Calculated properties

According to DFT-PBEsol, tetragonal Pt$_{2}$CuIn (No. 123) has a computed band gap of 0.00 eV. At the DFT (r2SCAN) level, Si replacing Bi in rhombohedral LaYBi$_{2}$ (No. 166) (1/14 substitution) shows a substitution energy E$_{sub}$ of 1.48 eV. According to DFT-PBEsol, Ge replacing Ga (next to 4 Ni and 8 Rh) in tetragonal Rh$_{4}$NiAuGa$_{2}$ (No. 123) (1/8 substitution) has an a of 4.010 Å, a c of 6.795 Å, an average distance from the dopant site to its 12 nearest neighbors of 2.636 Å and a volumetric strain based on volume per atom of 0.042 %. At the r²SCAN+rVV10 level, Mn replacing Fe (next to 8 Fe) in cubic Fe$_{3}$Ir (No. 225) (1/24 substitution) shows a substitution energy E$_{sub}$ of 0.26 eV. According to hybrid DFT (HSE06), the (10$\bar{1}$0) surface of hexagonal Zn$_{3}$Se$_{2}$Te (No. 186) (7.1 Å thick) has a computed lowest direct bandgap of 2.371 eV. At the DFT-PBEsol level, Pb substituting for Ge in orthorhombic Cu2GeSe3 (Imm2) (1 in 5) (remark: doubtful: it relaxed to a cell whose proportions differ from the given one's by over 8%) shows a near-Fermi-level density of states (DOS, window half-width ≈ 0.4 eV) of 0.264 states/eV per atom. According to vdW-DF2, the (001) surface of cotunnite-type MnF2 (Pnma) (6.9 Å film) (remark: not the ground state) has a max. atomic spin moment m$_{s}$ of 4.556 Bohr magnetons. At the DFT (r2SCAN) level, tetragonal WMoCuAl$_{5}$ (No. 123) shows a near-Fermi-level density of states (DOS, window half-width ≈ 0.4 eV) of 0.128 states/eV per atom. At the r²SCAN+rVV10 level, neutral N at an interstitial site in orthorhombic HfCrAl$_{4}$ (No. 51) (24-site supercell) shows a near-Fermi-level density of states (DOS, window half-width ≈ 0.4 eV) of 0.395 states/eV per atom, a spin polarization ratio near the Fermi energy of -21.55 %, a net spin magnetisation per cell of 5.966 Bohr magnetons and a max. atomic spin moment m$_{s}$ of 1.706 Bohr magnetons. According to hybrid DFT (HSE06), Cl replacing C in Nb$_{2}$GaC MAX phase (1/8 substitution) has a near-Fermi-level density of states (DOS, window half-width ≈ 0.4 eV) of 0.359 states/eV per atom. At the rev-vdW-DF2 level, cubic KRbLiHgF$_{6}$ (No. 216) (remark: doubtful: it includes the strain energy of another functional's geometry) shows a formation energy of -2.28 eV per atom. According to hybrid DFT (HSE06), Lu replacing Hf (8-fold site) in tetragonal Hf$_{3}$GeO$_{8}$ (No. 121) (1/12 substitution) (remark: doubtful: a hybrid seldom loses a moment, so this one has probably kept a false state from its start) has a computed width of the largest electronic gap close to E$_{F}$ of 6.203 eV, a computed electronic gap between occupied and empty levels of 0.000 eV, a net spin magnetisation per cell of 0.000 Bohr magnetons and a max. atomic spin moment m$_{s}$ of 0.000 Bohr magnetons. According to hybrid DFT (HSE06), the (001) surface of AuCuSeS3 (P21/m) (15.3 Å film) has an average distance from each atom to its closest neighbor of 2.215 Å, a film thickness (nucleus to nucleus) of 13.27 Å and a shortest interatomic distance of 2.059 Å. According to r²SCAN+rVV10, orthorhombic Mo$_{7}$WCr (No. 42) has a formation energy of 0.06 eV per atom. At the vdW-DF3-opt2 level, Hf3ZrTiN5 (R3m) shows a near-Fermi-level density of states (DOS, window half-width ≈ 0.4 eV) of 0.332 states/eV per atom. According to DFT (r2SCAN), the (100) surface of Y2HfRh2 (P4/mbm) (13.9 Å film) has a near-Fermi-level density of states (DOS, window half-width ≈ 0.2 eV) of 0.918 states/eV per atom. According to DFT (LDA), the (1 0 0) surface of tetragonal ZrNi$_{2}$In$_{5}$ (No. 139) (8.6 Å thick) has a work function of 4.32 eV. At the revTPSS level, a neutral Lu vacancy defect in tetragonal LuSi$_{2}$NbO$_{8}$ (No. 82) (60-site supercell) shows a net spin magnetisation per cell of 3 Bohr magnetons and a max. atomic spin moment m$_{s}$ of 0.301 Bohr magnetons. According to MS-B86bl, P replacing Se (next to 3 Zr) in trigonal Hf$_{2}$ZrSe$_{2}$Te$_{4}$ (No. 156) (1/8 substitution) (remark: doubtful: it includes the strain energy of another functional's geometry) has a substitution energy E$_{sub}$ of 1.35 eV. At the PET-OMAD-S (machine-learned potential) level, HfZr3Pt4Ga2Bi2 (C2) shows a G$_{Hill}$ of 59.46 GPa, a Hill-averaged Young's modulus of 155.7 GPa, a frequency of the highest optical mode at Γ in the computed cell of 226.9 cm^-1, a formation energy referenced to the I$\bar{4}$2d phases of Zr$_{2}$Pt$_{2}$GaBi and Hf$_{2}$Pt$_{2}$GaBi of -0.318 meV per atom, a Hill-averaged Poisson ratio of 0.309 and a v$_{L}$ (polycrystal) of 4.258 km s⁻¹. According to GAM, the (1 1 0) surface of tetragonal InBi (No. 87) (8.5 Å thick) has a work function of 3.94 eV. At the HISS level, the (11$\bar{2}$0) surface of rhombohedral SnSi$_{8}$C (No. 160) (7.5 Å thick) (remark: doubtful: it includes the strain energy of another functional's geometry) shows a surface energy of 1.02 J m⁻². According to DFT (r2SCAN), a neutral Ag vacancy defect in monoclinic Co$_{4}$Ni$_{3}$Ag (No. 10) (32-site supercell) has an average nearest-neighbor outward relaxation at the defect site of -0.066 Å and a largest displacement magnitude among host-lattice atoms of 0.181 Å. According to DFT (r2SCAN), Mn replacing Ti in Ruddlesden–Popper Sr$_{3}$Ti$_{2}$O$_{7}$ (No. 139) (1/8 substitution) has an a of 3.888 Å, a c of 20.31 Å, an average distance from the dopant site to its 6 nearest neighbors of 1.914 Å and a volumetric strain based on volume per atom of -0.890 %.